Calculated properties

Task: estimate the MACE-MPA-0 (machine-learned potential) result for In₂GaAlN₄ (indium gallium aluminum nitride) (space group Pm) (+2% equibiaxial strain in (010)).
Answer: strain energy per atom 9.169 meV atom⁻¹ and mean in-plane stress σ∥ (positive = tensile) 5.450 GPa

Task: estimate the DFT-r2SCAN result for rubidium lanthanum tantalate (RbLaTa₂O₇) (space group P4/mmm) (biaxially strained by +3% in the (110) plane, cell otherwise fixed).
Answer: strain energy per atom 14.55 meV atom⁻¹ and mean in-plane stress σ∥ (positive = tensile) 4.965 GPa

Q: What does rigid-ion Morse (force field) give for SnSi3O8 (space group P2/m) (-0.8% biaxial strain in the (001) plane)?
A: The strain energy per atom is 1.711 meV atom⁻¹ and the mean in-plane stress σ∥ (positive = tensile) is -3.766 GPa.

Task: estimate the DFT-PBEsol result for K₂TaNbO₆ (potassium tantalum niobium oxide) (space group P4/mmm) ([100], [001] shear strain component = +1.2%).
Answer: strain energy per atom 0.568 meV atom⁻¹ and shear stress 1.167 GPa

Q: What does DFT-PBE give for Sn₂Si₄C₅Ge (space group P3m1) (-1.5% equibiaxial strain in (0001))?
A: The strain energy per atom is 4.723 meV atom⁻¹ and the mean in-plane stress σ∥ (positive = tensile) is -3.054 GPa.

Task: estimate the DFT (LDA) result for In₃Sn₂ intermetallic (space group Fmmm) (biaxially strained by +2.4% in the (001) plane, cell otherwise fixed) (remark: doubtful).
Answer: strain energy per atom 9.597 meV atom⁻¹

Task: estimate the SevenNet-0 (machine-learned potential) result for LiBaBi intermetallic (space group P-62m) ([0001] axis strained by +2%, remaining dimensions unchanged).
Answer: strain energy per atom 2.521 meV atom⁻¹ and tension-positive uniaxial stress 1.135 GPa

Task: estimate the SevenNet-0 (machine-learned potential) result for Cs₄SnGeBr₁₂ (space group R-3m) ([1-100], [0001] shear strain component = +3.38%).
Answer: strain energy per atom 0.304 meV atom⁻¹ and shear stress 0.074 GPa

Q: What does DFT-PBE give for Ba₂Sb₂O₅ (space group P2₁/c) (+1% equibiaxial strain in (001))?
A: The strain energy per atom is 1.245 meV atom⁻¹ and the mean in-plane stress σ∥ (positive = tensile) is 1.224 GPa.

Q: What does MACE-MPA-0 (machine-learned potential) give for CrAu₄ intermetallic (space group I4/m) (-1% [100] uniaxial strain)?
A: The strain energy per atom is 0.392 meV atom⁻¹ and the tension-positive uniaxial stress is -0.711 GPa.

Q: What does MACE-MPA-0 (machine-learned potential) give for Hf₂CN (space group R-3m) (biaxially strained by +1% in the (0001) plane, cell otherwise fixed)?
A: The strain energy per atom is 5.020 meV atom⁻¹ and the mean in-plane stress σ∥ (positive = tensile) is 6.571 GPa.

Q: What does MACE-MPA-0 (machine-learned potential) give for MgY₂Te₄ (magnesium yttrium telluride) (space group P-6m2) (+1% equibiaxial strain in (0001))?
A: The strain energy per atom is 1.490 meV atom⁻¹ and the mean in-plane stress σ∥ (positive = tensile) is 0.581 GPa.

Task: estimate the SevenNet-0 (machine-learned potential) result for Ta₃AlC₂ MAX phase (-1.5% equibiaxial strain in (10-10)).
Answer: strain energy per atom 5.437 meV atom⁻¹ and mean in-plane stress σ∥ (positive = tensile) -4.372 GPa

Q: What does DFT-r2SCAN give for tetragonal strontium carbide (+3% [110] uniaxial strain)?
A: The strain energy per atom is 4.565 meV atom⁻¹ and the tension-positive uniaxial stress is 2.418 GPa.

Task: estimate the PBE+D3(BJ) result for In₂Ga₂SSe₃ (space group R3m) (biaxially strained by +1.6% in the (0001) plane, cell otherwise fixed).
Answer: strain energy per atom 3.665 meV atom⁻¹ and mean in-plane stress σ∥ (positive = tensile) 1.467 GPa

Task: estimate the DFT-PBE result for MgZn₂S₂Se (space group P3m1) (-3% equibiaxial strain in (0001)).
Answer: strain energy per atom 16.29 meV atom⁻¹ and mean in-plane stress σ∥ (positive = tensile) -3.938 GPa

Task: estimate the rigid-ion Morse (force field) result for magnesium chromite (MgCr₂O₄) (space group I4₁/amd) (+3% equibiaxial strain in (001)) (remark: doubtful).
Answer: strain energy per atom 11.96 meV atom⁻¹ and mean in-plane stress σ∥ (positive = tensile) 5.856 GPa

Q: What does PET-MAD-S 1.6 (machine-learned potential) give for BC₂N (space group P222₁) (-2.4% equibiaxial strain in (010))?
A: The strain energy per atom is 20.14 meV atom⁻¹ and the mean in-plane stress σ∥ (positive = tensile) is -24.03 GPa.

Task: estimate the MACE-MPA-0 (machine-learned potential) result for ZnNi₂O₄ spinel (+3.6% equibiaxial strain in (111)).
Answer: strain energy per atom 23.82 meV atom⁻¹ and mean in-plane stress σ∥ (positive = tensile) 10.18 GPa

Task: estimate the DFT-PBE result for cubic lanthanum aluminate (space group Pm-3m) (+4.5% equibiaxial strain in (111)).
Answer: strain energy per atom 55.07 meV atom⁻¹ and mean in-plane stress σ∥ (positive = tensile) 16.47 GPa

Task: estimate the MACE-MPA-0 (machine-learned potential) result for CrCuSeTe (space group P3m1) (+1.6% [0001] uniaxial strain).
Answer: strain energy per atom 0.663 meV atom⁻¹ and tension-positive uniaxial stress 0.653 GPa

Q: What does r²SCAN+D3(BJ) give for hexabromodisilane (SiBr₃) (space group C2/m) ([100], [010] shear strain component = +2.25%)?
A: The strain energy per atom is 0.325 meV atom⁻¹ and the shear stress is 0.138 GPa.

Task: estimate the DFT-r2SCAN result for Ga₃V₃N₈ (gallium vanadium nitride) (space group P-6) (+0.8% [11-20] uniaxial strain).
Answer: strain energy per atom 0.331 meV atom⁻¹ and tension-positive uniaxial stress 1.028 GPa

Task: estimate the MACE-MPA-0 (machine-learned potential) result for B2 ruthenium aluminide (space group Pm-3m) (biaxially strained by +2.4% in the (001) plane, cell otherwise fixed).
Answer: strain energy per atom 20.90 meV atom⁻¹ and mean in-plane stress σ∥ (positive = tensile) 9.616 GPa